Computed values

compound & theory & remark & adatom adsorption energy, E$_{ads}$ = E(slab+atom) − E(slab) − E(atom) [eV] \\
\hline
isolated Mg adatom on H-covered Ru(0001) (1 ML H, fcc sites) & rev-vdW-DF2 & the same calculation in r2SCAN+rVV10 missed its lab check on metal adatoms & -1.291 \\